First-principles data

formula  symmetry  method  mean density of states in a window of roughly ±0.4 eV centred on E_F [states/eV per atom]
NbPt7  C2/m, #12  HSE06  0.546